Task: estimate the r²SCAN+SOC result for the (100) surface of CsCuS (space group Cmcm) (7.9 Å film) (remark: doubtful: it includes the strain energy of another functional's geometry).
Answer: γ_surf 0.33 J m⁻²

Q: What does HSEsol give for Cu2SnS3 (space group Cmc21, No. 36)?
A: The calculated bandgap energy is 0.69 eV.